Computed values

MgZrAg(001) surface (space group P4/nmm) by DFT (r2SCAN) → E_surf 0.79 J m⁻²
Mg₅CdS₆ (space group C2/m) by DFT (r2SCAN) → theoretical density 3.26 g/cm³, energy relative to the most stable decomposition products 26 meV atom⁻¹, E_coh 3.79 eV per atom
SrI4 (space group C2/m) by DFT (r2SCAN) → theoretical density 3.98 g/cm³, E_coh 2.50 eV per atom
zincblende MgSe by DFT (r2SCAN) → κ_ph,a (300 K, r2SCAN BTE) 26.86 W/mK, r2SCAN lattice thermal conductivity κ_L in the b direction at 300 K from the phonon Boltzmann equation 26.86 W/mK, c-axis κ_lat at 300 K from first-principles Boltzmann transport (r²SCAN) 26.86 W/mK, phonon MFP at 50% of cumulative κ_L at 300 K from the Boltzmann transport equation with r2SCAN 89.1 nm, Tr(κ_L)/3 of the isotopically pure material at 300 K (BTE, r2SCAN functional) 29.81 W/mK, Γ_4ph/Γ_total of heat-carrying phonons at 300 K (r2SCAN, BTE) 15.8 %
Fe5(PO4)4 (space group P-1) by HSE06, on the structure from r²SCAN+U → ε_inf 3.33
TiSn₂O₄ (space group P4₂/mbc) by DFT (r2SCAN) → static relative permittivity 94.7
Na₄Mn₅O₁₂ (space group C2/c) by hybrid DFT (HSE06) → computed band gap E_g 2.87 eV
Ga₂Ti₅N₃ (space group R-3m) by DFT (r2SCAN) → modulus of rigidity 123 GPa, E-modulus 301 GPa
Ba₂SrIr (space group Immm) by r²SCAN+rVV10 → net magnetic moment μ 0.00 Bohr magnetons per atom
FeCr2S4 (space group C2/m), double counting: following, kelvin: 600 by r²SCAN+DMFT at 600 K → magnetic-ion share of the DMFT DOS at the gap edge where that share is smaller (0 if gapless or if a wide band sets the gap) 16 %
MgMnGe2O6 (space group R3) by r²SCAN+U → modulus of rigidity 88 GPa, E-modulus 229 GPa
wurtzite-stannite Cu₂CdSiS₄ by Boltzmann equation in r²SCAN → proportion of κ_L due to wave-like phonon tunnelling at 300 K (Boltzmann equation, r2SCAN) 3.34 %, anisotropy factor κ_lat(max)/κ_lat(min) at T = 300 K from the BTE with the r2SCAN meta-GGA 1.29, κ_lat along the lowest-conductivity axis (T = 300 K, BTE, r²SCAN) 3.36 W/mK, r2SCAN average phonon linewidth-to-frequency ratio at 300 K 3.0 %, isotropic average of the lattice thermal conductivity at 300 K at the r2SCAN level 4.01 W/mK
pyrite CuS₂ by PBEsol with the coupling to phonons → electronic specific heat coefficient γ 5.19 mJ/(mol K²)
Sr₃Pd₂As₃(041) surface (space group Cmcm) by DFT (r2SCAN) → E_surf 0.74 J m⁻²
V3MoO6 (space group R3) by r²SCAN+U → modulus of rigidity 62 GPa, E-modulus 170 GPa
AgCuInGaTe₄ (space group I-4) by DFT (r2SCAN) → r2SCAN λ_ep at a hole doping of 0.1 h⁺/atom 0.24, r2SCAN ω_ln for hole doping of 0.1 per atom 7.5 meV, r2SCAN superconducting transition temperature from anisotropic theory with 0.1 holes per atom 0.0 K, r2SCAN T_c for p-type doping of 0.1 holes per atom 0.0 K
BaSrZrNbO₆ (space group F-43m) by DFT (r2SCAN) → absolute reflectance anisotropy between polarizations at 633 nm 0 points, a* minus b* in the CIE L*a*b* colour space 5.7
YSnF₇ (space group P2₁) by r²SCAN0 → ε_inf 2.03, frequency of the softest optical mode at the Brillouin-zone center 29 1/cm, highest zone-centre phonon wavenumber with the longitudinal-optical (LO) correction 668 1/cm
Zn5In2Te8 (space group C2), (051) surface by r²SCAN+rVV10 → E_surf 0.49 J m⁻²
LiMgAsO₄ (space group Pnma) by r²SCAN+U → BTE-calculated LTC along the a axis at 300 K using r2SCAN+U 2.48 W/mK, r2SCAN+U phonon thermal conductivity in the b direction at 300 K from the Boltzmann transport equation 4.02 W/mK, lattice thermal conductivity along the c axis at 300 K (BTE, r2SCAN+U) 3.74 W/mK, largest principal value of the r2SCAN+U BTE lattice thermal conductivity tensor at 300 K 4.02 W/mK, r2SCAN+U BTE phonon MFP at 50% thermal conductivity accumulation at 300 K 21.2 nm, κ_l,avg (300 K, isotopically pure, BTE, r²SCAN+U) 3.43 W/mK
Al2SiTe (space group I-42d), (110) surface by DFT (r2SCAN) → E_surf 0.73 J m⁻²
PtInGe (space group P4/nmm) by DFT (r2SCAN) → modulus of rigidity 28 GPa, E-modulus 78 GPa
CdZn4Te5 (space group I-4), temperature: 300, mass of: Cd, mass: 65.4 by Boltzmann equation in PET-MAD, on a structure that the potential relaxed and DFT didn't, with Cd's mass set to 65.4 → wave-like tunneling fraction of κ_L at 300 K from the Boltzmann transport equation with a machine learning potential and one element's atomic mass altered 0.88 %, relative contribution of four-phonon processes to the scattering of heat-carrying modes at 300 K, from the Boltzmann transport equation with a machine-learned potential and one element's atomic mass modified 26.0 %, phonon mean free path at 50% cumulative lattice thermal conductivity at 300 K (BTE, machine-learning potential, one element's mass changed) 505.0 nm, a-axis lattice thermal conductivity at 300 K (BTE, machine-learned potential, atomic mass of one element modified) 16.21 W/mK, κ_ph,b (300 K, BTE with an ML potential, modified mass for one atomic species) 16.21 W/mK, lattice thermal conductivity along the c axis at 300 K (BTE, machine-learning potential) with the atomic mass of one element changed 14.85 W/mK
Na₅Fe₃Sb₂O₁₀ (space group P1) by r²SCAN+U, with HSE06's ε∞ → static relative permittivity 14.4
ErHSe(10-11) surface (space group P-6m2) by r²SCAN+rVV10 (remark: may be polar) → E_surf 1.81 J m⁻²
DyNi₃Be₂ (space group P6/mmm), spin-orbit: if heavy by DFT (r2SCAN) → phonon-limited resistivity along the most conductive direction at 300 K 6.86 micro-ohm cm, ratio of the largest to the smallest principal resistivity 2.86, phonon-limited resistivity at 77 K from the Ziman formula (r2SCAN, including any spin-orbit correction) 1.57 micro-ohm cm, r2SCAN phonon-limited temperature coefficient of resistivity α at 300 K with any correction for spin-orbit coupling 0.404 % per K, Drude relaxation time at 300 K (r2SCAN, with any spin-orbit correction) 16.7 fs, Drude plasma frequency from r2SCAN, SOC-corrected where applicable 4.91 eV
Mg₃MnTe₄ (space group P-3m1) by r²SCAN+rVV10 → theoretical density 5.16 g/cm³, energy relative to the most stable decomposition products 33 meV atom⁻¹, E_coh 3.25 eV per atom
CoFeO(PO₄) (space group Pnma) by r²SCAN+U → net magnetic moment μ 0.00 Bohr magnetons per atom
Ca₂Pd₃(10-14) surface (space group R-3m) by r²SCAN+rVV10 → E_surf 0.84 J m⁻²
CaO (space group P6₃/mmc) by r²SCAN+rVV10 → E_form -3.16 eV per atom; vs measured: CaO (Fm-3m): formation enthalpy = -633.9 kJ/mol (298 K)
Rb₄PbP₂Se₈ (space group Ibam) by r²SCAN+rVV10 → net magnetic moment μ 0.00 Bohr magnetons per atom
beta-Ga₂O₃ (space group C2/m), wavelength: 589 by HSE06 with independent particles, at 589 nm → HSE06 refractive index at 589 nm (for photon energies below the direct gap) 1.86, HSE06 birefringence at 589 nm (if below the direct band gap) 0.023